Calculated properties

Formula	Space group	Theory	Result
Na4MnFe3O8	P2/m	PBE+U	magnetic moment 0.1 μ_B/atom
ordered Mo0.5W0.5SSe	P-6m2	r²SCAN	CBM effective mass 0.63 m₀